According to PET-OMat-S (machine-learned potential), La6AlSb (P4/mmm) has a heat of formation of -0.39 eV/atom.
According to rev-vdW-DF2, Cr₂OSBr₂ (Pmm2) has a mean atomic volume of 20.2 Å^3/atom.
At the LDA level, NaTlF₄ (R3̄m) shows a bulk modulus B_0 of 73 GPa.
At the PBEsol level, YInSc5N7 (Cm) (-2% biaxial strain in the (001) plane) shows a mean atomic volume of 11.5 Å^3/atom.